Computed values

| formula | space group | method | plasma energy of the free electrons [eV] |
|---|---|---|---|
| SrNd3Te4 | P63mc | r2SCAN, from the optical spectrum | 2.61 |